Computed values

scalar-relativistic r2SCAN predicts that the Cl–Cd pair (neutral atoms, isolated) (lowest state found, repulsive part of V(R), classical collision of moving Cl with stationary Cd, lab-frame projectile energy) (remark: not checked against measurements) has a nuclear stopping cross-section Sn(E) at E = 132 eV of 193 eV Å², a nuclear stopping cross-section Sn(E) at E = 395 eV of 351 eV Å² and a nuclear stopping cross-section Sn(E) at E = 1315 eV of 628 eV Å². PW6B95-D3(BJ)//ωB97X-D3(BJ) predicts that the gas-phase reaction MoOCl4 + Si(OOH)(OSiH3)3 → Mo(OOSi(OSiH3)3)(OH)Cl4 (second reactant: a molecular model of a hydroperoxide; surface modeled: silica) (remark: not checked against measurements) has an enthalpy change of the reaction at 298 K of 14.2 kJ mol⁻¹. PBEsol on r2SCAN geometries predicts that the (111) intrinsic stacking fault in cubic iridium (Fm-3m) (3% tensile strain normal to the plane, including the work done against the constant normal stress) (remark: not checked against measurements) has a planar fault energy of 350 mJ/m². r2SCAN+rVV10 gives the etch step *NH2 + *NH → *N + NH3(g) (NH3 forming from NH2 and a neighbouring NH; once the site has reacted with 3 HCl) on unpassivated GaN(10-10) surface (A_cell = 0.99 nm²) (remark: not checked against measurements; the initial surface may have a lower form) a reaction energy for infinitely separated products of 4.16 eV and a reaction energy (to the adsorbed products, before desorption) of 2.61 eV.